Computed values

According to AM05, Sn3Si6C (Imm2) has a calculated band-gap energy of 0.00 eV. According to r2SCAN+D3(BJ), CaBiSbF8 (Cm) has a calculated band-gap energy of 5.18 eV. According to r2SCAN+D3(BJ), silver copper silicide (AgCuSi) (F-43m) has a formation energy per atom of 0.25 eV/atom. According to PET-OMat-S (machine-learned potential), erbium zirconium titanium phosphide (ErZrTi2P2) (I4mm) has a bulk modulus K of 121 GPa. At the OFR2 level, YPd2As2 (P-3m1) (on the lattice of YCu2As2) shows a D(E) averaged from about 0.2 eV below to about 0.2 eV above E_F of 0.518 states/eV per atom. According to DFT-r2SCAN, magnesium sodium nitride (MgNaN) (Ama2) has an atomic volume of 16.8 A^3/atom. At the r2SCAN+D3(BJ) level, LaHBrI (R3m) (under 2 GPa) shows a calculated band-gap energy of 3.62 eV. According to DFT-r2SCAN, MgHfCu2Ga2 (P-3m1) has a phonon contribution to the basal-plane electrical resistivity at 300 K of 13.19 uOhm cm, a phonon-induced electrical resistivity in the c direction at 300 K of 13.30 uOhm cm, an electron-phonon coupling parameter of 0.312 and an average distance an electron travels between collisions at 300 K of 10.88 nm. According to DFT (LDA), K2SCl4IBr (I4) (remark: doubtful: it includes the strain energy of another functional's geometry) has a formation energy per atom of -1.16 eV/atom. According to DFT-r2SCAN, intermetallic PdIn3 (Cmcm) has an atomic volume of 24.1 A^3/atom. At the MACE-MPA-0 (machine-learned potential) level, MnCo2Sn4 (R-3m) shows an isotropic shear modulus μ (Hill approximation) of 15.05 GPa, a modulus of elasticity (Hill average) of 42.34 GPa, a C11 of 88.59 GPa, a C12 of 77.04 GPa, a C13 of 55.53 GPa and a C33 of 126.6 GPa. At the DFT-HSE06 level, Ag3SO4F (P-43m) (-2% uniaxial strain along [110]) shows a lowest optical-branch frequency at the BZ center (negative for an imaginary mode) of 40.69 cm⁻¹. At the HISS level, intermetallic Fe2Pd (Cmmm) shows a D(E) averaged from about 0.2 eV below to about 0.2 eV above E_F of 0.325 states/eV per atom, a spin polarisation near the Fermi level of -44.74 % and a highest spin moment of any atom of 3.505 Bohr magnetons. At the rVV10 level, Sc2GeSb2Te7 (P-3m1) ((0001)-plane biaxial strain: -1%) shows an atomic volume of 31.6 A^3/atom. According to DFT-PBEsol, Sc2AsSe (Pmmn) has an atomic volume of 19.8 A^3/atom. According to DFT-PBEsol, Al3GaSb3P (R3m) has a bulk modulus K of 59 GPa. According to GAM, intermetallic La2AgCu (P4/mmm) has a D(E) averaged from about 0.2 eV below to about 0.2 eV above E_F of 1.357 states/eV per atom and a Fermi velocity averaged over the Fermi surface of 2.689 10⁵ m/s. According to SCAN+rVV10, yttrium nickel phosphide (YNi2P2) (P-3m1) (keeping the ScNi2P2 lattice) has a D(E) averaged from about 0.2 eV below to about 0.2 eV above E_F of 0.679 states/eV per atom. According to rVV10, Hf2PS2 (R-3m) (remark: without LO-TO splitting) has a top zone-centre optical mode of 372 cm⁻¹. At the DFT-PBEsol level, intermetallic La2InAl (Fm-3m) shows an atomic volume of 28.1 A^3/atom. At the DFT-r2SCAN level, KAgPo (P4/nmm) (remark: without LO-TO splitting) shows a top zone-centre optical mode of 119 cm⁻¹. At the rVV10 level, Ta2TiFe3Co3Si3 (Imm2) shows a total magnetic moment per atom of 0.42 μB per atom. At the DFT-PBEsol level, TaTiRu6 (P4/mmm) shows an atomic volume of 14.1 A^3/atom. According to DFT-r2SCAN, Hg2Zn3S3Te2 (Cm) has an atomic volume of 25.2 A^3/atom.